Calculated properties

We ran r2SCAN meta-GGA on the As(B)–As(B) pair in cubic BAs [F-43m, #216] (remark: at or just beyond a band edge in HSE06) and found that its (0/-1) thermodynamic transition level above the valence band edge is 1.53 eV. We ran HSE06 hybrid DFT on the Ga(Hf)–Al(Hf) pair in ordered Hf0.5Zr0.5O2 [Pc, #7] (chemically ordered alloy) (remark: some electrons of Al_Hf–Ga_Hf(-4) may be the host's own; Al_Hf–Ga_Hf(-4) may not be converged) and found that its (-2/-4) thermodynamic transition level above the valence band edge is 5.24 eV and its (-2/-4) thermodynamic transition level below the conduction band edge is 0.34 eV. When a S(Al) center in Mg2Al2S5 [P-3m1, #164] is calculated with r²SCAN+rVV10 with HSE06 band edges, the (0/-1) thermodynamic transition level above the valence band edge is 1.06 eV, the (0/-1) thermodynamic transition level below the conduction band edge is 1.87 eV, the (-1/-2) thermodynamic transition level above the valence band edge is 1.97 eV, the (-1/-2) thermodynamic transition level below the conduction band edge is 0.96 eV, the (-2/-3) thermodynamic transition level above the valence band edge is 2.03 eV and the (-2/-3) thermodynamic transition level below the conduction band edge is 0.91 eV. We ran r²SCAN with HSE06 band edges on interstitial H in Cu2ZnGeSe2S2 [Pmn21] and found that its (+1/-1) thermodynamic transition level above the valence band edge is 0.91 eV and its (+1/-1) thermodynamic transition level below the conduction band edge is 0.55 eV.